Crystal & Symmetry & System & Theory & Remark & Result & experimental value \\
\hline
KCd2GaSe4 & I-4 & - & DFT (r2SCAN) & doubtful & directionally averaged hole effective mass (harmonic mean) 2.917 m_0 & - \\
YAg2In4 & P4/mmm & - & DFT (PBEsol) & - & atomic volume 23 Å³ per atom & - \\
aluminum niobate & Cmmm & - & DFT (PBEsol) & - & atomic volume 10 Å³ per atom & - \\
ScHfN2 & R-3m & - & vdW-DF-cx & - & electronic density of states near the Fermi level (within about 0.2 eV) 0.222 states/eV per atom; average electron speed at the Fermi level 8.747 10⁵ m/s & - \\
KIrS2 & R3m & under uniaxial strain of +1.5% in the [0001] direction & SOGGA11-X & - & calculated band gap Eg 4.4 eV & - \\
ruthenium disulfide & P42/mnm & - & hybrid DFT (HSE06) & - & calculated band gap Eg 0.0 eV & RuS2 (pyrite, Pa-3): band gap = 1.3 eV (indirect, approximate, optical absorption) \\
Sc4In2N & I4/mmm & - & DFT (PBEsol) & - & electronic density of states near the Fermi level (within about 0.2 eV) 0.703 states/eV per atom; elastic constant C11 161.3 GPa; elastic constant C12 43.68 GPa; elastic constant C13 45.08 GPa; elastic constant C33 141.9 GPa; elastic constant C44 -3.82 GPa & - \\
niobium trialuminide & P63/mmc & - & DFT-LDA & doubtful: it includes the strain energy of another functional's geometry & formation enthalpy -0.2 eV per atom & NbAl3 (I4/mmm): formation enthalpy = -28.4 kcal/mol (298 K) \\